Task: estimate the DFT-LDA result for rock-salt strontia [Fm-3m, #225].
Answer: electron effective mass m* 0.49 m_0
In experiments on it, the electron mass is 0.77 m_e (polaron, Hall mobility).